Computed values

At the DFT (LDA) level, a neutral O-site vacancy (site 2 of 3) in orthorhombic ordered Ge0.25Si0.75O2 (space group No. 65) (24-site supercell, all Δμ = 0 relative to the elemental phases) (remark: doubtful: it includes the strain energy of another functional's geometry) shows a defect formation enthalpy ΔHf of 5.93 eV.